{"formula": "ScMnPd2", "sg": "P4/mmm", "case": "(111) surface", "xc": "r²SCAN", "work function [eV]": 4.1}
{"formula": "Ta2Ru4ZnSn (10-10) surface", "sg": "R-3m", "xc": "r²SCAN", "work function [eV]": 4.2}